{"formula": "Tb3SnN", "sg": "Pm-3m", "xc": "r2SCAN", "formation energy per atom [eV atom⁻¹]": -1.21}
{"formula": "ScMoF6", "sg": "Fm-3m", "xc": "r2SCAN", "shear modulus of elasticity [GPa]": 39, "E [GPa]": 104}